formula; symmetry; method; result
AuMn₃Pd₂; P4/mmm; r²SCAN; "main component Vzz of the EFG tensor at Au -0.95 ×10²¹ V/m²; Au quadrupolar asymmetry parameter ηQ 0.00"
Au₂Sc₂Sn; P4/mbm; r²SCAN; "main component Vzz of the EFG tensor at Au -13.1 ×10²¹ V/m²; Au quadrupolar asymmetry parameter ηQ 0.02"
Ce₃Na₃S₈Sn; R3̄m; r2SCAN+rVV10; "main component Vzz of the EFG tensor at Na -0.22 ×10²¹ V/m²; Na quadrupolar asymmetry parameter ηQ 0.23; magnitude of e²qQ/h at the Na site 0.556 MHz; highest-frequency Na NQR line 0.280 MHz; main component Vzz of the EFG tensor at Sn -1.10 ×10²¹ V/m²; Sn quadrupolar asymmetry parameter ηQ 0.00"
Cs3Hg2NiF9; P-3m1; r2SCAN+U; "main component Vzz of the EFG tensor at Hg -0.90 ×10²¹ V/m²; Hg quadrupolar asymmetry parameter ηQ 0.06; magnitude of e²qQ/h at the Hg site 8.44 MHz; highest-frequency Hg NQR line 4.22 MHz; main component Vzz of the EFG tensor at Ni 0.028 ×10²¹ V/m²; Ni quadrupolar asymmetry parameter ηQ 0.20"
AuCa₆Zn₅; Cmmm; r²SCAN; "main component Vzz of the EFG tensor at Au -3.60 ×10²¹ V/m²; Au quadrupolar asymmetry parameter ηQ 0.24; magnitude of e²qQ/h at the Au site 47.6 MHz; highest-frequency Au NQR line 24.0 MHz"
Ce2UOs3; R-3m; r²SCAN; "main component Vzz of the EFG tensor at Os 39.0 ×10²¹ V/m²; Os quadrupolar asymmetry parameter ηQ 0.02; magnitude of e²qQ/h at the Os site 810 MHz; highest-frequency Os NQR line 405 MHz"
Au₂Cu₆Zn₃; P1̄; r²SCAN; "main component Vzz of the EFG tensor at Au -15.7 ×10²¹ V/m²; Au quadrupolar asymmetry parameter ηQ 0.87; magnitude of e²qQ/h at the Au site 208 MHz; highest-frequency Au NQR line 116 MHz"
Ge₂PtRb; Cmcm; r²SCAN; "main component Vzz of the EFG tensor at Pt 20.5 ×10²¹ V/m²; Pt quadrupolar asymmetry parameter ηQ 0.09"
AuHfIn₂; P4/mmm; r²SCAN; "main component Vzz of the EFG tensor at Hf 3.69 ×10²¹ V/m²; magnitude of e²qQ/h at the Hf site 301 MHz; highest-frequency Hf NQR line 64.4 MHz; main component Vzz of the EFG tensor at Au 18.0 ×10²¹ V/m²; Au quadrupolar asymmetry parameter ηQ 0.00"
Au₃Nd₃Sb₄; I4̄3d; r2SCAN+rVV10; "main component Vzz of the EFG tensor at Au -0.62 ×10²¹ V/m²; Au quadrupolar asymmetry parameter ηQ 0.00; magnitude of e²qQ/h at the Au site 8.17 MHz; highest-frequency Au NQR line 4.09 MHz"
CaRhPtAl5; Imm2; r²SCAN; "main component Vzz of the EFG tensor at Pt 10.2 ×10²¹ V/m²; Pt quadrupolar asymmetry parameter ηQ 0.69"
BaAu2GaAl; I-4m2; r²SCAN; "main component Vzz of the EFG tensor at Au 6.66 ×10²¹ V/m²; Au quadrupolar asymmetry parameter ηQ 0.02"
Cu₂MgPtSc₄; R3̄m; r²SCAN; "main component Vzz of the EFG tensor at Pt 9.40 ×10²¹ V/m²; Pt quadrupolar asymmetry parameter ηQ 0.00"
Ca3Pt7B2; R-3m; r²SCAN; "main component Vzz of the EFG tensor at B -0.22 ×10²¹ V/m²; magnitude of e²qQ/h at the B site 0.215 MHz; highest-frequency B NQR line 0.108 MHz"
IrSc₆Zn₃; P2₁/m; r²SCAN; "main component Vzz of the EFG tensor at Ir -12.0 ×10²¹ V/m²; Ir quadrupolar asymmetry parameter ηQ 0.38; magnitude of e²qQ/h at the Ir site 237 MHz; highest-frequency Ir NQR line 121 MHz"
IrO₆RuSn; P4₂nm; r²SCAN; "main component Vzz of the EFG tensor at Ir -25.7 ×10²¹ V/m²; Ir quadrupolar asymmetry parameter ηQ 0.81; magnitude of e²qQ/h at the Ir site 508 MHz; highest-frequency Ir NQR line 280 MHz"
AgPtSr₄; C2/c; r²SCAN; "main component Vzz of the EFG tensor at Pt 7.18 ×10²¹ V/m²; Pt quadrupolar asymmetry parameter ηQ 0.26"
Cu₂IrZn; I4̄m2; r²SCAN; "main component Vzz of the EFG tensor at Ir 4.41 ×10²¹ V/m²; Ir quadrupolar asymmetry parameter ηQ 0.00; magnitude of e²qQ/h at the Ir site 87.0 MHz; highest-frequency Ir NQR line 43.5 MHz"
Au₂PtSn₈; C2/m; r²SCAN; "main component Vzz of the EFG tensor at Pt 16.5 ×10²¹ V/m²; Pt quadrupolar asymmetry parameter ηQ 0.04; main component Vzz of the EFG tensor at Au 12.7 ×10²¹ V/m²; Au quadrupolar asymmetry parameter ηQ 0.45; magnitude of e²qQ/h at the Au site 167 MHz; highest-frequency Au NQR line 86.5 MHz"
AsIrSe; P2₁3; r²SCAN; "main component Vzz of the EFG tensor at Ir -6.98 ×10²¹ V/m²; Ir quadrupolar asymmetry parameter ηQ 0.00; magnitude of e²qQ/h at the Ir site 138 MHz; highest-frequency Ir NQR line 68.9 MHz"
Au₂FePd₂; I4/mmm; r²SCAN; "main component Vzz of the EFG tensor at Au 0.95 ×10²¹ V/m²; Au quadrupolar asymmetry parameter ηQ 0.00; magnitude of e²qQ/h at the Au site 12.6 MHz; highest-frequency Au NQR line 6.28 MHz"
Au₈Cu₂Hf; C2/m; r²SCAN; "main component Vzz of the EFG tensor at Hf -4.71 ×10²¹ V/m²; Hf quadrupolar asymmetry parameter ηQ 0.36; magnitude of e²qQ/h at the Hf site 383 MHz; highest-frequency Hf NQR line 81.1 MHz"
RbYHgTe3; Cmcm; r2SCAN+rVV10; "main component Vzz of the EFG tensor at Hg -12.5 ×10²¹ V/m²; Hg quadrupolar asymmetry parameter ηQ 0.67; magnitude of e²qQ/h at the Hg site 117 MHz; highest-frequency Hg NQR line 62.4 MHz"
Ba₄IrSe; C2/m; r2SCAN+rVV10; "main component Vzz of the EFG tensor at Ir 12.2 ×10²¹ V/m²; Ir quadrupolar asymmetry parameter ηQ 0.31; magnitude of e²qQ/h at the Ir site 241 MHz; highest-frequency Ir NQR line 122 MHz"